First-principles data

Crystal; Symmetry; System; Method; Remark; Result
CuMgGe₃N₅; P2₁; -; r2SCAN+rVV10; -; E_f -0.4 eV per atom
AlB3N4; P-43m; -; r2SCAN; -; compression modulus 321 GPa
MgRu; P4/mmm; no spin; r2SCAN; -; "mass density 6.82 g/cm³; cohesive energy E_c 3.75 eV per atom; electronic DOS g(E_F) 1.408 per eV per atom"
Cd4Zn7CoMo12O48; C2; -; HSE06; the magnetic order is undecided; net magnetic moment μ 0.0 μ_B/atom
LiBa₃Sc₂InSb₂O₅; I4̄m2; -; r2SCANh; -; theoretical band gap E_g 1.6 eV
marcasite MnSb₂; -; -; PBEsol; -; E_f 0.0 eV per atom
Ta₃N₄; P2₁/m; compare: mixture; BEEF-vdW; -; "formation energy calculated with the BEEF-vdW functional -1.032 eV per atom; Bayesian error estimate for the energy of formation (BEEF-vdW) 0.213 eV per atom; uncertainty in the energy above the competing-phase mixture 51 meV atom⁻¹; ensemble probability of stability against decomposition into its competing phases 55 %"
SrSnTa₂O₈; C2/c; spin-unpolarized; r2SCAN+rVV10; -; E_f -3.0 eV per atom
Al(AsF₆)F₂; P1̄; -; HSE06; -; "theoretical E_g^dir 7.91 eV; theoretical E_g (with SOC) 7.86 eV"
NaMnC; P4/nmm; -; r2SCAN; -; "modulus of elasticity in shear 47 GPa; Young's modulus 116 GPa"
Li₁₀ZnSn₄Te₅Se₉; R3; -; HSEsol; -; mean atomic volume 27 Å^3/atom
Mn₂VTe₅; P1̄; -; r2SCAN+rVV10; -; net magnetic moment μ 1.1 μ_B/atom